DFT results

DFT (r2SCAN) run on Sr2Rh3PtSn4 [P-4m2] finished: volume = 22 Å³/atom
DFT (r2SCAN) run on Ca2GeN2 [P42/mbc] finished: volume = 16 Å³/atom
DFT (r2SCAN) run on YFe8Al4 [I4/mmm] finished: volume = 14 Å³/atom
r2SCAN+U run on NaAg2CuCl6 [P1] finished: volume = 23 Å³/atom